{"formula": "orthorhombic AlCu4Y", "sg": "Cmmm", "xc": "r2SCAN", "magnetic moment [μB/atom]": 0.00}